Simulation summary

Within r2SCAN+rVV10, Tm-doped polar orthorhombic HfO₂ (Pca2₁) with Tm on 6.25% of cation sites and charge-compensating vacancies on 1.56% of O sites (zero stress, one Hf₃₀Tm₂O₆₃ special quasirandom structure (SQS)) is found to have a mean net Bader charge of Tm of 2.20 e, a mean net Bader charge of Hf of 2.73 e and a mean net Bader charge of O of -1.37 e.